[HSE06] SrIr5Zn7 (#5), neutral Zn monovacancy (V_{Zn}) (next to 4 Ir, 1 Sr and 5 Zn), supercell size: 26 atoms, reference: pure elements (remark: doubtful: it includes the strain energy of another functional's geometry): formation energy = 1.36 eV
[HSE06] Ag2AlF5 (#71): computed min. direct gap = 3.751 eV
[LDA] CmPd3 (Pm-3m), (111) surface, 9.4 Å film (remark: not the ground state): density of states N(E) averaged over approximately EF ± 0.2 eV = 0.391 states/eV per atom, spin polarization near the Fermi level = 17.23 %, highest spin magnetic moment among all atomic sites = 6.610 Bohr magnetons
[PET-OMAD-S (machine-learned potential)] CaPd2GeSi (I4mm): elastic stiffness coefficient c44 = 44.24 GPa, Poisson's ratio (Voigt–Reuss–Hill average) = 0.343, longitudinal sound velocity vl (polycrystalline) = 4.657 km/s, aggregate shear-wave velocity VS = 2.276 km/s, Debye characteristic temperature from elastic data = 292.4 K
[r2SCAN] CoPt2Cu4(010) slab (#71), 7.2-Å-thick slab: net magnetic moment μ = 0.34 μ_B/atom
[r2SCAN] Cu4Al3 (#146): bulk modulus = 134 GPa
[PBEsol] Ti6IrCo (#139): ΔHf = -0.36 eV atom⁻¹
[PBEsol] CsAgTeS3 (#14): VRH shear modulus G = 10.80 GPa, Hill-averaged Young's modulus = 26.96 GPa, Poisson's ratio (Voigt–Reuss–Hill average) = 0.248, longitudinal sound velocity vl (polycrystalline) = 2.664 km/s, aggregate shear-wave velocity VS = 1.543 km/s
[PBEsol] K2CdP2O7 (#15), substitutional S impurity at the O site (S_{O}) (site 3 of 4), sublattice concentration 1/14: ΔE_sub = 3.30 eV
[PBEsol] Al3PSb2 (Pm), neutral Sb vacancy (site 2 of 4), 48-atom cell: computed widest band gap in the vicinity of the Fermi level = 0.282 eV, computed HOMO-LUMO energy gap ΔEHL = 0.000 eV
[HSE06] Ta3Ti2VC6 (#2), substitutional Sn impurity at the Ta site (Sn_{Ta}) (site 2 of 2), sublattice concentration 1/6: density of states N(E) averaged over approximately EF ± 0.4 eV = 0.297 states/eV per atom
[r2SCAN+rVV10] Sr3Fe2SnO9 (#147), neutral O monovacancy (V_{O}) (next to 2 Fe), simulation box of 45 atoms: density of states N(E) averaged over approximately EF ± 0.4 eV = 0.051 states/eV per atom, spin polarization near the Fermi level = 82.36 %, M_tot per cell = 26 Bohr magnetons, highest spin magnetic moment among all atomic sites = 3.641 Bohr magnetons
[LDA] MoZnInF6 (P312), neutral H interstitial, 27-atom cell: computed widest band gap in the vicinity of the Fermi level = 1.360 eV, computed HOMO-LUMO energy gap ΔEHL = 0.514 eV
[revTPSS] Sr2PbB3P3O15 (C2) (remark: doubtful: it includes the strain energy of another functional's geometry): mixing enthalpy with respect to P3221 PbBPO5 and P3221 SrBPO5 = -0.545 meV/atom
[PBEsol] Ba2Ag (#139): bulk modulus = 17 GPa
[AM05] SrCaTe4 (#125), neutral Ca-on-Te antisite defect (Ca_{Te}), supercell size: 24 atoms, reference: pure elements (remark: doubtful: it includes the strain energy of another functional's geometry): formation energy = -0.72 eV